At the r²SCAN level, interstitial B in TaN (tantalum nitride) (space group P-6m2, hexagonal) (another low-energy configuration, B with 3 neighboring N, 1.70 Å from the closest N site of the perfect crystal) shows a shortest boron-nitrogen distance of 1.63 angstrom.